Relaxed structures from a DFT study of interstitial Ru in Ge4Se3S (P-1)

They can include metastable forms and reference structures, such as a clean host or a free molecule. Learned potentials proposed many of the starting structures, and made any amorphous part.

A periodic cell (Ge32RuS8Se24, charge +2), relaxed in r2SCAN+rVV10:
65
Lattice="-11.7588 0.0165 -0.0215 3.5389 -2.9523 -10.8487 -3.7098 -11.5476 0.0072" pbc="T T T"
Ge -11.843 -13.36 -9.693
Ge -6.02 -13.38 -9.574
Ge -3.513 -10.6 -9.513
Ge -0.988 -7.67 -9.526
Ge -6.962 -7.642 -9.494
Ge 1.35 -4.744 -9.495
Se -2.58 -13.765 -9.416
Ge -9.35 -10.485 -9.4
Ge -4.508 -4.724 -9.413
Se -7 -5.123 -9.301
Se -6.046 -10.871 -9.228
Se -0.12 -10.871 -9.225
Se -3.528 -8.052 -9.218
Se -1.133 -5.136 -9.217
Se -8.49 -13.752 -9.146
Se -9.455 -7.939 -9.135
S -3.064 -10.944 -7.117
S -9.867 -4.939 -7.083
Se -7.731 -2.26 -7.139
Se -1.799 -2.181 -7.066
Ge -3.083 -13.283 -7.018
S -8.934 -10.841 -7.018
Se -0.695 -8.011 -7
Se -6.55 -7.941 -7.006
S -4.045 -5.096 -7.044
Ge -7.465 -4.76 -6.801
Ge -0.642 -10.57 -6.741
Ge -6.527 -10.492 -6.706
Ge -1.656 -4.741 -6.728
Ge -8.915 -13.238 -6.587
Ge -4.069 -7.475 -6.627
Ge -9.966 -7.446 -6.59
Ru -9.709 -2.943 -5.653
Ge -10.285 -9.724 -4.183
Ge -3.147 -1.165 -4.172
Ge -4.455 -9.686 -4.149
Ge -7.944 -6.893 -4.094
Ge -2.097 -6.886 -4.119
Ge -5.473 -3.954 -4.101
Ge -8.85 -1.495 -3.956
Se -10.223 -12.298 -3.859
Se -4.391 -12.204 -3.889
Se -11.274 -6.457 -3.86
Se -5.412 -6.491 -3.871
Ge -10.973 -4.028 -3.944
S -7.917 -9.362 -3.83
S -2.042 -9.314 -3.837
S -3.017 -3.579 -3.836
S -8.569 -3.849 -3.585
Se -10.842 -9.347 -1.693
Se -4.958 -9.34 -1.666
Se -11.786 -3.551 -1.705
Se -9.481 -0.689 -1.739
Se -3.586 -0.697 -1.691
Se -2.476 -6.447 -1.628
Ge -13.354 -9.661 -1.528
Ge -7.489 -9.692 -1.457
Se -8.294 -6.619 -1.534
Ge -2.61 -3.899 -1.489
Se -5.776 -3.645 -1.54
Ge -4.987 -6.821 -1.353
Ge -0.228 -1.036 -1.436
Ge -10.828 -6.849 -1.274
Ge -6.029 -1.131 -1.272
Ge -8.152 -4.206 -0.734

A periodic cell (Ge32RuS8Se24, charge +4), relaxed in r2SCAN+rVV10:
65
Lattice="-11.7588 0.0165 -0.0215 3.5389 -2.9523 -10.8487 -3.7098 -11.5476 0.0072" pbc="T T T"
Ge -11.831 -13.378 -9.809
Ge -6.981 -7.727 -9.615
Ge -1.123 -7.687 -9.648
Ge -5.714 -13.402 -9.525
Ge -4.438 -4.806 -9.491
Ge -3.427 -10.529 -9.386
Se -6.988 -5.167 -9.365
Se -8.223 -13.817 -9.262
Ge -9.51 -10.67 -9.347
Se -9.5 -8.102 -9.281
Se -3.62 -7.989 -9.317
Ge 1.427 -4.694 -9.325
Se -5.974 -10.907 -9.248
Se -1.088 -5.157 -9.203
Se -2.362 -13.71 -8.8
Se -0.269 -11.084 -8.817
Se -7.508 -2.345 -7.257
S -8.884 -10.943 -7.058
Se -6.565 -7.992 -7.113
S -9.859 -5.236 -7.069
S -4.084 -5.131 -7.106
Se -0.63 -7.933 -7.025
S -3.196 -10.705 -6.91
Se -1.738 -2.288 -6.914
Ge -6.5 -10.534 -6.771
Ge -9.815 -7.655 -6.792
Ge -4.054 -7.532 -6.824
Ge -7.484 -4.89 -6.834
Ge -8.753 -13.336 -6.747
Ru -1.405 -12.389 -6.706
Ge -1.717 -4.859 -6.732
Ge -1.132 -10.047 -5.982
Ge 0.353 -1.956 -5.722
Ge -8.692 -1.327 -4.419
Ge -10.235 -9.79 -4.27
Ge -4.506 -9.672 -4.297
Ge -7.899 -6.976 -4.25
Ge -2.127 -6.657 -4.203
Ge -5.382 -4.056 -4.21
Ge -3.201 -1.251 -4.208
Ge -11.071 -3.935 -4.085
S -2.074 -9.206 -3.961
Se -11.293 -6.355 -3.983
Se -10.076 -12.336 -3.939
S -7.897 -9.41 -3.919
Se -5.382 -6.588 -3.876
S -8.758 -3.616 -3.902
Se -4.403 -12.231 -3.841
S -2.998 -3.659 -3.828
Se -9.361 -0.685 -2.072
Se -10.763 -9.299 -1.817
Se -11.781 -3.577 -1.762
Se -4.915 -9.427 -1.723
Se -8.34 -6.492 -1.731
Se -2.474 -6.516 -1.666
Se -5.867 -3.658 -1.678
Se -3.509 -0.735 -1.688
Ge -13.217 -9.728 -1.584
Ge -7.448 -9.741 -1.514
Ge -2.601 -3.965 -1.456
Ge -4.997 -6.901 -1.366
Ge -10.84 -6.767 -1.413
Ge -8.363 -3.994 -1.365
Ge -5.992 -1.141 -1.338
Ge -0.005 -1.104 -1.292

A periodic cell (Ge32RuS8Se24), relaxed in r2SCAN+rVV10 with forces of up to 0.11 eV/Å left:
65
Lattice="-11.7588 0.0165 -0.0215 3.5389 -2.9523 -10.8487 -3.7098 -11.5476 0.0072" pbc="T T T"
Ge -4.692 -4.743 -9.904
Ge -7.006 -7.716 -9.623
Ge -1.109 -7.71 -9.509
Ge -11.752 -13.466 -9.423
Ge -6.019 -13.51 -9.394
Ge -9.353 -10.617 -9.414
Ge -3.501 -10.596 -9.43
Se -7.159 -5.195 -9.44
Ge 1.345 -4.836 -9.422
Se -9.496 -8.06 -9.291
Se -1.174 -5.172 -9.256
Se -2.513 -13.834 -9.192
Se -0.12 -10.952 -9.2
Se -6.024 -10.939 -9.196
Se -3.601 -8.053 -9.191
Se -8.526 -13.97 -8.955
S -3.991 -5.129 -7.287
S -3.016 -10.947 -7.061
Se -6.551 -7.911 -7.079
S -10.05 -5.194 -7.097
S -8.899 -10.732 -7.035
Se -0.684 -8.035 -7.011
Ge -7.501 -4.816 -6.886
Se -7.724 -2.288 -6.913
Se -1.767 -2.25 -6.95
Ge -9.922 -7.564 -6.771
Ge -1.635 -4.8 -6.757
Ge -2.968 -13.359 -6.722
Ge -0.631 -10.571 -6.725
Ge -6.51 -10.419 -6.731
Ge -4.061 -7.5 -6.687
Ru -5.448 -3.366 -6.646
Ge -8.502 -12.836 -5.857
Ge -8.953 -1.252 -4.36
Ge -5.275 -4.027 -4.317
Ge -7.918 -6.928 -4.176
Ge 0.438 -4 -4.201
Ge -4.351 -9.753 -4.134
Ge -10.281 -9.634 -4.107
Ge -2.031 -6.968 -4.133
Se -11.275 -6.518 -3.854
Se -5.367 -6.516 -3.895
S -8.921 -3.634 -3.896
Ge -2.98 -1.111 -3.886
Se -4.194 -12.28 -3.777
Se -10.171 -12.181 -3.828
S -1.983 -9.374 -3.764
S -7.883 -9.338 -3.779
S -2.994 -3.551 -3.733
Se -5.964 -3.573 -1.863
Se -8.343 -6.446 -1.662
Se -11.805 -3.629 -1.705
Se -9.374 -0.704 -1.68
Se -10.785 -9.369 -1.6
Se -4.915 -9.349 -1.64
Se -2.461 -6.488 -1.629
Ge -8.471 -3.904 -1.53
Ge -13.304 -9.726 -1.403
Ge -7.431 -9.628 -1.385
Ge -4.966 -6.825 -1.351
Se -3.56 -0.645 -1.45
Ge -10.846 -6.824 -1.335
Ge -2.554 -3.961 -1.34
Ge -6.039 -1.103 -1.3
Ge -0.082 -1.132 -1.234

A periodic cell (Ge32RuS8Se24, charge +1, atomic moments summing to 0.8 μB), relaxed in r2SCAN+rVV10:
65
Lattice="-11.7588 0.0165 -0.0215 3.5389 -2.9523 -10.8487 -3.7098 -11.5476 0.0072" pbc="T T T"
Ge -4.713 -4.702 -9.936
Ge -6.987 -7.735 -9.624
Ge -1.088 -7.704 -9.503
Se -7.167 -5.19 -9.485
Ge -11.75 -13.459 -9.428
Ge -6.05 -13.488 -9.4
Ge -9.32 -10.688 -9.355
Ge -3.492 -10.573 -9.447
Ge 1.359 -4.835 -9.43
Se -1.155 -5.16 -9.264
Se -2.512 -13.844 -9.198
Se -0.09 -10.953 -9.183
Se -6.016 -10.915 -9.194
Se -9.46 -8.131 -9.244
Se -3.582 -8.031 -9.192
Se -8.549 -13.955 -8.915
S -3.991 -5.11 -7.288
S -3.015 -10.936 -7.076
Se -6.53 -7.886 -7.082
S -9.973 -5.209 -7.089
Se -0.666 -8.018 -7.003
Ge -7.517 -4.793 -6.962
Se -1.783 -2.228 -6.962
S -8.805 -10.77 -6.913
Se -7.734 -2.278 -6.903
Ge -1.648 -4.779 -6.776
Ge -2.985 -13.346 -6.732
Ge -0.639 -10.556 -6.715
Ge -6.403 -10.393 -6.715
Ge -9.901 -7.589 -6.734
Ge -4.041 -7.48 -6.687
Ru -5.455 -3.361 -6.606
Ge -8.57 -12.815 -5.768
Ge -8.984 -1.286 -4.399
Ge -5.291 -4.06 -4.292
Ge -7.924 -6.904 -4.163
Ge 0.436 -4.015 -4.205
Ge -4.381 -9.73 -4.138
Ge -10.292 -9.59 -4.109
Ge -2.032 -6.973 -4.134
Se -5.358 -6.519 -3.877
S -8.927 -3.649 -3.896
Ge -2.987 -1.201 -3.919
Se -4.271 -12.282 -3.81
Se -10.22 -12.155 -3.842
S -2.003 -9.384 -3.775
S -7.888 -9.306 -3.783
Se -11.271 -6.527 -3.849
S -2.992 -3.583 -3.735
Se -5.965 -3.587 -1.874
Se -8.348 -6.45 -1.655
Se -11.801 -3.639 -1.707
Se -9.408 -0.703 -1.712
Se -10.795 -9.374 -1.602
Se -4.916 -9.347 -1.637
Se -2.451 -6.494 -1.625
Se -3.57 -0.645 -1.558
Ge -8.481 -3.909 -1.529
Ge -13.32 -9.724 -1.422
Ge -7.433 -9.612 -1.406
Ge -10.854 -6.83 -1.329
Ge -4.954 -6.827 -1.327
Ge -2.537 -3.977 -1.322
Ge -6.043 -1.114 -1.329
Ge -0.108 -1.149 -1.229

A periodic cell (Ge32RuS8Se24, charge +3, atomic moments summing to 0.8 μB), relaxed in r2SCAN+rVV10 with forces of up to 0.13 eV/Å left:
65
Lattice="-11.7588 0.0165 -0.0215 3.5389 -2.9523 -10.8487 -3.7098 -11.5476 0.0072" pbc="T T T"
Ge -11.8 -13.386 -9.805
Ge -6.972 -7.737 -9.598
Ge -1.095 -7.665 -9.626
Ge -5.737 -13.411 -9.541
Ge -4.463 -4.808 -9.496
Ge -9.477 -10.645 -9.368
Ge -3.398 -10.532 -9.355
Se -8.249 -13.819 -9.257
Se -5.956 -10.919 -9.262
Se -9.484 -8.07 -9.282
Se -3.596 -7.992 -9.316
Se -6.997 -5.192 -9.345
Ge 1.411 -4.676 -9.346
Se -1.109 -5.12 -9.248
Se -2.364 -13.685 -8.881
Se -0.204 -11.083 -8.872
Se -7.541 -2.381 -7.262
S -8.88 -10.938 -7.061
Se -6.548 -8.019 -7.096
Se -0.651 -7.878 -7.063
S -9.878 -5.2 -7.081
S -4.084 -5.166 -7.119
S -3.149 -10.721 -6.91
Se -1.772 -2.322 -6.926
Ge -6.479 -10.561 -6.782
Ge -9.866 -7.613 -6.791
Ge -4.038 -7.563 -6.827
Ge -7.499 -4.896 -6.828
Ge -1.715 -4.885 -6.769
Ge -8.782 -13.326 -6.74
Ru -1.489 -12.503 -6.737
Ge -1.03 -10.097 -6.011
Ge 0.32 -2.022 -5.727
Ge -8.737 -1.305 -4.412
Ge -4.468 -9.652 -4.297
Ge -10.215 -9.754 -4.245
Ge -7.893 -6.967 -4.228
Ge -2.126 -6.72 -4.206
Ge -5.4 -4.043 -4.195
Ge -3.226 -1.239 -4.202
Ge -11.082 -3.963 -4.072
Se -10.086 -12.308 -3.954
Se -11.283 -6.382 -3.987
Se -4.411 -12.238 -3.856
S -7.856 -9.382 -3.887
S -2.057 -9.221 -3.925
Se -5.374 -6.574 -3.858
S -8.777 -3.629 -3.891
S -3.027 -3.629 -3.818
Se -9.367 -0.665 -1.994
Se -10.77 -9.309 -1.776
Se -11.78 -3.576 -1.752
Se -4.881 -9.427 -1.725
Se -8.339 -6.483 -1.708
Se -2.463 -6.494 -1.667
Se -5.893 -3.629 -1.685
Se -3.512 -0.726 -1.689
Ge -13.236 -9.717 -1.53
Ge -7.413 -9.732 -1.496
Ge -2.598 -3.95 -1.451
Ge -10.836 -6.778 -1.399
Ge -8.391 -3.974 -1.39
Ge -6.007 -1.112 -1.363
Ge -4.966 -6.898 -1.341
Ge -0.021 -1.087 -1.323

A periodic cell (Ge32RuS8Se24, charge -2), relaxed in r2SCAN+rVV10 with forces of up to 0.15 eV/Å left:
65
Lattice="-11.7588 0.0165 -0.0215 3.5389 -2.9523 -10.8487 -3.7098 -11.5476 0.0072" pbc="T T T"
Ge -11.766 -13.445 -9.491
Ge -5.873 -13.409 -9.542
Ge -6.928 -7.751 -9.506
Ge -1.08 -7.626 -9.503
Ge -9.421 -10.632 -9.443
Ge -3.505 -10.502 -9.382
Ge -4.47 -4.802 -9.383
Ge 1.361 -4.766 -9.382
Se -8.372 -13.779 -9.263
Se -6.061 -10.886 -9.306
Se -3.602 -7.916 -9.335
Se -9.451 -8.106 -9.248
Se -7.01 -5.209 -9.227
Se -1.152 -5.106 -9.161
Se -2.466 -13.799 -9.068
Se -0.142 -10.952 -9.025
S -8.83 -11.036 -7.088
S -9.899 -5.206 -7.062
S -4.123 -5.045 -7.055
S -3.643 -10.333 -7.006
Se -6.457 -8.069 -7.001
Se -0.664 -8.07 -6.989
Se -7.535 -2.365 -7.031
Se -1.699 -2.147 -7.016
Ge -3.906 -7.786 -6.768
Ge -9.918 -7.589 -6.782
Ge -5.016 -1.937 -6.779
Ge -6.122 -10.612 -6.742
Ge -7.494 -4.876 -6.737
Ge -1.797 -4.66 -6.683
Ge -12.212 -10.657 -6.526
Ge 0.931 -2.043 -6.454
Ru -2.382 -11.488 -5.425
Ge -10.056 -10.125 -5.206
Ge -6.833 -12.66 -4.187
Ge -7.796 -7.078 -4.188
Ge -2.005 -6.971 -4.222
Ge -5.429 -3.944 -4.172
Ge 0.362 -3.931 -4.188
Se -10.232 -12.4 -3.989
Ge -8.991 -1.155 -4.019
Ge -4.55 -9.566 -3.94
Se -11.259 -6.466 -3.905
Se -4.337 -12.11 -3.753
S -7.555 -9.383 -3.785
S -2.075 -9.398 -3.781
Se -5.315 -6.46 -3.802
S -9.014 -3.534 -3.84
S -3.054 -3.538 -3.816
Se -10.76 -9.359 -1.872
Se -8.339 -6.475 -1.701
Se -5.999 -3.533 -1.674
Se -3.552 -0.658 -1.663
Se -2.438 -6.432 -1.648
Se -11.872 -3.512 -1.625
Se -9.408 -0.674 -1.58
Ge -7.425 -9.63 -1.451
Ge -8.509 -3.954 -1.459
Ge -13.166 -9.64 -1.429
Se -4.862 -9.267 -1.427
Ge -10.848 -6.924 -1.399
Ge -2.614 -3.9 -1.431
Ge -6.056 -0.975 -1.435
Ge -4.935 -6.732 -1.285
Ge -0.142 -1.034 -1.233

A periodic cell (Ge32RuS8Se24, charge -1, atomic moments summing to 0.7 μB), relaxed in r2SCAN+rVV10 with forces of up to 0.14 eV/Å left:
65
Lattice="-11.7588 0.0165 -0.0215 3.5389 -2.9523 -10.8487 -3.7098 -11.5476 0.0072" pbc="T T T"
Ge -5.878 -13.377 -9.574
Ge -11.751 -13.432 -9.484
Ge -6.922 -7.75 -9.496
Ge -1.075 -7.648 -9.503
Ge -9.422 -10.614 -9.403
Ge -3.508 -10.492 -9.372
Ge -4.464 -4.794 -9.391
Ge 1.356 -4.788 -9.381
Se -8.363 -13.766 -9.251
Se -6.063 -10.868 -9.285
Se -3.6 -7.913 -9.332
Se -9.45 -8.081 -9.24
Se -7.004 -5.204 -9.239
Se -1.151 -5.122 -9.171
Se -2.475 -13.802 -9.055
Se -0.154 -10.948 -9.015
S -8.831 -11.015 -7.059
S -9.908 -5.172 -7.063
S -4.109 -5.035 -7.059
S -3.634 -10.307 -6.988
Se -6.451 -8.052 -6.99
Se -0.661 -8.076 -6.978
Se -7.531 -2.347 -7.034
Se -1.687 -2.179 -7.01
Ge -3.905 -7.74 -6.768
Ge -9.918 -7.576 -6.764
Ge -7.492 -4.86 -6.753
Ge -5.029 -1.916 -6.761
Ge -6.113 -10.586 -6.715
Ge -1.782 -4.719 -6.69
Ge 0.816 -1.931 -6.573
Ge -12.199 -10.663 -6.515
Ru -2.371 -11.485 -5.387
Ge -10.06 -10.109 -5.174
Ge -2.002 -6.991 -4.272
Ge -7.806 -7.065 -4.191
Ge -5.426 -3.958 -4.177
Ge 0.421 -3.942 -4.185
Ge -3.116 -1.138 -4.19
Se -10.23 -12.394 -3.98
Ge -8.978 -1.169 -3.989
Ge -4.594 -9.581 -3.933
Se -11.246 -6.446 -3.91
S -7.593 -9.381 -3.798
S -2.114 -9.448 -3.814
Se -5.318 -6.472 -3.811
S -3.045 -3.561 -3.823
S -8.968 -3.536 -3.826
Se -4.344 -12.123 -3.729
Se -10.775 -9.34 -1.873
Se -8.334 -6.485 -1.695
Se -2.435 -6.474 -1.688
Se -11.852 -3.538 -1.69
Se -5.97 -3.54 -1.675
Se -3.562 -0.664 -1.672
Se -9.401 -0.685 -1.568
Ge -7.461 -9.634 -1.466
Ge -2.598 -3.944 -1.456
Ge -13.176 -9.657 -1.441
Se -4.894 -9.277 -1.424
Ge -10.852 -6.903 -1.386
Ge -8.474 -3.97 -1.436
Ge -6.052 -0.991 -1.426
Ge -4.937 -6.743 -1.297
Ge -0.138 -1.058 -1.23

A periodic cell (Ge32RuS8Se24, charge +2), relaxed in r2SCAN+rVV10 with forces of up to 0.10 eV/Å left:
65
Lattice="-11.7588 0.0165 -0.0215 3.5389 -2.9523 -10.8487 -3.7098 -11.5476 0.0072" pbc="T T T"
Ru -2.286 -4.208 -10.823
Ge -6.862 -7.738 -9.612
Ge -11.81 -13.405 -9.539
Ge -3.407 -10.677 -9.455
Ge -1.028 -7.843 -9.519
Ge -6.054 -13.703 -9.413
Ge -9.348 -10.551 -9.41
Se -6.737 -5.181 -9.357
Ge 1.535 -4.817 -9.429
Ge -4.277 -4.599 -9.389
Se -5.942 -11.174 -9.342
Se -2.516 -13.838 -9.171
Se -3.553 -8.122 -9.192
Se -9.399 -8.023 -9.237
Se -8.523 -13.71 -9.126
Se -0.097 -10.927 -9.131
Se -0.93 -5.31 -9.06
Se -6.484 -8.095 -7.105
S -9.762 -5.178 -7.089
S -3.955 -5.168 -7.12
S -3.042 -10.963 -7.037
S -8.831 -10.916 -6.989
Se -0.619 -8.017 -6.986
Se -7.591 -2.318 -7.006
Se -1.781 -2.301 -6.994
Ge -6.384 -10.633 -6.776
Ge -9.825 -7.578 -6.753
Ge -7.371 -4.88 -6.787
Ge -2.963 -13.361 -6.708
Ge -0.663 -10.535 -6.666
Ge -3.982 -7.626 -6.739
Ge -1.639 -4.805 -6.581
Ge -5.098 -1.795 -6.623
Ge -10.017 -9.836 -4.701
Ge -8.879 -1.384 -4.684
Ge -4.614 -9.672 -4.057
Ge -7.892 -6.923 -4.115
Ge -2.144 -6.778 -4.062
Ge -11.295 -3.97 -4.09
Se -10.172 -12.31 -3.893
S -2.214 -9.195 -3.917
S -7.787 -9.378 -3.818
Se -11.321 -6.488 -3.77
Ge -5.53 -3.794 -3.833
S -8.882 -3.674 -3.839
Ge -3.317 -1.08 -3.82
Se -4.49 -12.213 -3.672
Se -5.414 -6.386 -3.74
S -3.136 -3.494 -3.66
Se -13.261 -12.078 -2.066
Se -10.956 -9.331 -2.098
Ge -13.487 -9.546 -1.665
Ge -10.829 -11.763 -1.575
Se -4.99 -9.298 -1.554
Se -8.353 -6.442 -1.626
Se -2.511 -6.418 -1.555
Se -11.843 -3.573 -1.607
Ge -7.523 -9.676 -1.389
Ge -8.48 -3.88 -1.417
Ge -10.813 -6.815 -1.264
Ge -2.63 -3.878 -1.328
Se -5.98 -3.497 -1.299
Se -3.673 -0.651 -1.29
Ge -5.029 -6.762 -1.243
Ge -0.223 -1.102 -1.195

A periodic cell (Ge32RuS8Se24, charge +2), relaxed in r2SCAN+rVV10 with forces of up to 0.22 eV/Å left:
65
Lattice="-11.7588 0.0165 -0.0215 3.5389 -2.9523 -10.8487 -3.7098 -11.5476 0.0072" pbc="T T T"
Ge -11.767 -13.374 -9.659
Ge -1.144 -7.712 -9.594
Ge -5.853 -13.347 -9.501
Ge -9.416 -10.544 -9.53
Ge -3.615 -10.513 -9.469
Ge -6.983 -7.63 -9.526
Ge 1.459 -4.83 -9.46
Se -0.175 -10.874 -9.403
Ge -4.496 -4.787 -9.419
Se -8.316 -13.809 -9.292
Se -9.501 -8.019 -9.269
Se -2.461 -13.83 -9.246
Se -3.661 -8 -9.233
Se -1.091 -5.176 -9.221
Se -7.017 -5.082 -9.179
Se -6.109 -10.852 -9.088
S -9.105 -11.007 -7.073
S -3.026 -10.907 -7.102
Se -0.722 -7.99 -7.08
S -9.948 -5.181 -7.088
S -4.07 -5.095 -7.051
Se -7.529 -2.122 -7.108
Ge -0.738 -10.441 -7.009
Se -6.613 -7.911 -7
Se -1.678 -2.181 -7.023
Ge -9.915 -7.601 -6.775
Ge -5.041 -1.844 -6.803
Ge -2.862 -13.346 -6.75
Ge -4.063 -7.53 -6.698
Ge -7.592 -4.754 -6.665
Ge -1.714 -4.695 -6.656
Ge -6.675 -10.444 -6.539
Ru -11.021 -11.567 -5.642
Ge -4.364 -9.747 -4.19
Ge -7.97 -6.932 -4.2
Ge -3.078 -1.172 -4.15
Ge -2.124 -6.867 -4.142
Ge -5.432 -3.948 -4.129
Ge 0.411 -3.893 -4.126
Ge -10.143 -10.063 -3.985
Ge -8.626 -1.163 -3.982
Se -4.182 -12.291 -3.889
S -2.03 -9.273 -3.854
Se -11.341 -6.453 -3.918
Se -5.453 -6.549 -3.89
S -3.026 -3.593 -3.861
S -7.916 -9.384 -3.847
S -8.901 -3.476 -3.84
Se -6.074 -0.989 -3.571
Se -4.9 -9.391 -1.706
Se -10.799 -9.349 -1.74
Se -8.415 -6.434 -1.701
Se -2.54 -6.44 -1.657
Se -11.831 -3.561 -1.665
Se -9.325 -0.625 -1.711
Se -5.883 -3.751 -1.567
Se -3.325 -0.753 -1.564
Ge -13.323 -9.629 -1.533
Ge -10.911 -6.781 -1.458
Ge -2.619 -3.906 -1.469
Ge -7.362 -9.785 -1.382
Ge -5.054 -6.84 -1.39
Ge -8.441 -3.92 -1.404
Ge -0.132 -1.035 -1.417
Ge -5.694 -1.333 -0.732

A periodic cell (Ge32RuS8Se24, charge +1, atomic moments summing to 0.8 μB), relaxed in r2SCAN+rVV10 with forces of up to 0.19 eV/Å left:
65
Lattice="-11.7588 0.0165 -0.0215 3.5389 -2.9523 -10.8487 -3.7098 -11.5476 0.0072" pbc="T T T"
Ge -5.913 -13.497 -9.567
Ge -11.795 -13.445 -9.553
Ge -3.459 -10.598 -9.554
Ge 1.263 -4.769 -9.606
Ge -6.927 -7.727 -9.463
Ge -9.305 -10.597 -9.442
Ge -0.992 -7.786 -9.408
Se -2.562 -13.803 -9.255
Se -5.971 -10.964 -9.274
Se -1.307 -5.258 -9.251
Ge -4.696 -4.734 -9.34
Se -8.441 -13.822 -9.234
Se -0.067 -10.942 -9.21
Se -9.417 -8.063 -9.238
Se -3.516 -8.008 -9.241
Se -7.1 -5.158 -9.197
S -10.031 -5.149 -7.192
S -8.851 -10.959 -7.056
S -3 -10.928 -7.132
S -4.152 -5.144 -7.055
Se -1.794 -2.242 -7.064
Se -6.513 -8.045 -6.982
Se -7.675 -2.221 -7.035
Se -0.607 -8.044 -6.94
Ge -9.86 -7.541 -6.753
Ge -8.848 -13.355 -6.707
Ge -2.971 -13.335 -6.742
Ge -12.375 -10.584 -6.741
Ge -6.447 -10.614 -6.747
Ge -4.02 -7.57 -6.715
Ge -7.686 -4.754 -6.719
Ge -1.777 -4.78 -6.722
Ge -12.669 -12.599 -4.178
Ge -5.352 -4.053 -4.184
Ge -3.107 -1.174 -4.164
Ge -4.388 -9.775 -4.085
Ge -10.219 -9.695 -4.095
Ge -7.893 -6.902 -4.12
Ge -2.054 -6.841 -4.095
Ge -11.128 -3.905 -4.058
Se -5.345 -6.629 -3.876
Se -11.245 -6.456 -3.861
S -2.931 -3.593 -3.936
Se -4.32 -12.378 -3.823
S -2.001 -9.264 -3.818
S -8.692 -3.475 -3.822
Se -10.199 -12.269 -3.744
S -7.853 -9.296 -3.728
Se -9.481 -0.464 -1.708
Se -4.837 -9.474 -1.63
Se -10.783 -9.297 -1.642
Se -2.467 -6.364 -1.598
Se -8.377 -6.241 -1.601
Se -5.289 -4.029 -1.631
Se -3.677 -0.693 -1.623
Ge -13.342 -9.52 -1.48
Ge -2.751 -3.818 -1.525
Ge -8.594 -3.727 -1.485
Se -11.176 -3.597 -1.498
Ge -7.341 -9.719 -1.369
Ge -10.867 -6.766 -1.358
Ge -4.974 -6.801 -1.324
Ge -0.111 -1.1 -1.325
Ge -6.194 -0.943 -1.252
Ru -6.824 -2.901 -0.033

A periodic cell (Ge32RuS8Se24, charge +1, atomic moments summing to 0.8 μB), relaxed in r2SCAN+rVV10 with forces of up to 0.12 eV/Å left:
65
Lattice="-11.7588 0.0165 -0.0215 3.5389 -2.9523 -10.8487 -3.7098 -11.5476 0.0072" pbc="T T T"
Ru -3.318 -5.909 -10.768
Ge -3.456 -10.545 -9.554
Ge -5.861 -13.473 -9.51
Ge -11.769 -13.413 -9.532
Ge -6.903 -7.68 -9.503
Ge -0.998 -7.708 -9.458
Ge 1.311 -4.773 -9.484
Ge -9.29 -10.582 -9.438
Ge -4.667 -4.701 -9.276
Se -8.405 -13.801 -9.214
Se -2.523 -13.797 -9.221
Se -5.962 -10.933 -9.242
Se -0.055 -10.911 -9.195
Se -9.386 -8.051 -9.217
Se -3.499 -7.945 -9.185
Se -1.236 -5.187 -9.168
Se -7.084 -5.127 -9.198
S -8.839 -10.936 -7.051
S -2.987 -10.855 -7.144
S -9.975 -5.138 -7.105
Se -6.516 -8.015 -7.007
Se -0.589 -8.023 -6.959
S -4.126 -5.104 -6.977
Se -7.64 -2.215 -7.013
Se -1.766 -2.199 -7.009
Ge -8.821 -13.33 -6.704
Ge -2.939 -13.267 -6.723
Ge -6.442 -10.578 -6.726
Ge -12.357 -10.539 -6.728
Ge -9.851 -7.548 -6.718
Ge -7.624 -4.744 -6.694
Ge -4.038 -7.521 -6.626
Ge -1.726 -4.742 -6.635
Ge -5.331 -4.093 -4.267
Ge -3.07 -1.232 -4.184
Ge -4.382 -9.766 -4.094
Ge -10.237 -9.724 -4.072
Ge -7.905 -6.918 -4.088
Ge -2.003 -6.916 -4.088
Ge -11.152 -3.966 -4.076
Ge -8.981 -1.179 -4.128
Se -5.34 -6.637 -3.886
S -2.902 -3.63 -3.881
Se -10.177 -12.331 -3.816
Se -4.303 -12.327 -3.822
S -7.872 -9.329 -3.752
S -1.992 -9.334 -3.794
Se -11.214 -6.531 -3.825
S -8.747 -3.554 -3.693
Se -5.358 -3.915 -1.712
Se -9.477 -0.593 -1.664
Se -10.77 -9.403 -1.612
Se -4.893 -9.44 -1.615
Se -8.329 -6.385 -1.567
Se -2.444 -6.439 -1.596
Se -11.615 -3.63 -1.612
Se -3.61 -0.684 -1.61
Ge -5.942 -1.427 -1.518
Ge -7.422 -9.679 -1.385
Ge -13.324 -9.643 -1.449
Ge -4.945 -6.857 -1.35
Ge -2.579 -3.902 -1.435
Ge -10.824 -6.861 -1.311
Ge -8.632 -3.849 -1.286
Ge -0.147 -1.127 -1.325
